Calculated properties

- a-InGaZnO4 (cooling rate 270 K/ps), Ga atom (bonded to 4 O; 3.68 Å from the defect) at an O vacancy holding one H (charge +1; as H on metal; the missing O was bonded to 1 Ga and 3 Zn; nearest metals Ga at 1.8 Å, Zn at 2.1 Å, Zn at 2.3 Å, Zn at 2.8 Å and Zn at 2.9 Å): r2SCAN meta-GGA (remark: not checked against measurements; a learned potential made the glass; without the cell's charged background, about 0.2 eV higher per unit of positive charge; with the core hole its sign may differ) initial-state Ga 1s core-level binding energy shift relative to the Ga average in the defect-free film -0.07 eV, change in the atom's initial-state Ga 1s binding energy on introducing the defect -0.03 eV